DFT results

We ran harmonic transition-state theory on RPBE//rev-vdW-DF2 on the reaction Ir(MeCp)(cod)* → Ir(cyclo[CCH2CH2CHCHCH2CH2CH])(MeCp)* + H* on Ir(211) precovered with 7.7 NH per nm² (1.82 nm² cell, cod: 1,5-cyclooctadiene) (remark: DFT didn't follow the whole path; may be too fast, as any rise to the separated fragments isn't counted; the reactant is unbound in this method, so this means little) and found that its log10 of the forward rate coefficient in s⁻¹ at 200 °C is -29.5, its log10 of the forward rate coefficient in s⁻¹ at 300 °C is -22.8 and its log10 of the forward rate coefficient in s⁻¹ at 400 °C is -18.1.